First-principles data

- ZrTi2PdN [P4/mmm]: r2SCAN meta-GGA quadrupole coupling size (Ti) 55.2 MHz, highest NQR line (Ti) 11.8 MHz, field gradient Vzz (N) 0.23 ×10²¹ V/m², field gradient's asymmetry (N) 0.00, quadrupole coupling size (N) 0.116 MHz, highest NQR line (N) 0.087 MHz
- Y3Ni3Ir [Cmcm]: r2SCAN meta-GGA colour CIELAB (L*) 80, colour CIELAB (a*) 0.00, colour CIELAB (b*) 1, colour CIELAB (C*) 1
- MgAgAuGa [F-43m]: r2SCAN meta-GGA electrons per atom (filled shells, Ga 4p) 3.0, band centre from the Fermi level (filled shells, Ga 4p) -3.62 eV
- Y4C2F [Imma]: r2SCAN meta-GGA (remark: metallic, and in good metals electrons carry most of the heat) bulk over shear modulus 1.62, longitudinal sound speed 5.53 km/s, transverse sound speed 3.22 km/s, mean sound speed 3.57 km/s, Debye temperature 398 K, minimum lattice thermal conductivity 0.94 W/(m K)
- CaWN3 [C2/m]: r2SCAN meta-GGA nearest neighbours (N–N) 1.43 Å, nearest neighbours (W–N) 1.77 Å, nearest neighbours (Ca–N) 2.44 Å
- CeMo2SbO9 [C2/c]: r²SCAN+U shifted to the HSE06 gap onset of direct absorption at 1 per μm 2.86 eV, calculated onset above band gap 0.11 eV, onset of direct absorption at 10 per μm 5.28 eV, direct absorption at 589 nm 0.00 per μm, efficiency of an ideal solar cell 0.5 μm thick by direct absorption 5.4 %
- RbCaCuH4 [P21/m]: r2SCAN meta-GGA electron mass (at 8° from the normal to the ab plane) 0.61 m_e, electron mass (along b) 0.66 m_e, electron mass (at 8° from a) 0.74 m_e
- Y4Rh [I41/amd]: r2SCAN meta-GGA states at the Fermi level per eV per atom of its element (Y 4d) 0.95, states at the Fermi level per eV per atom of its element (Rh 4d) 0.11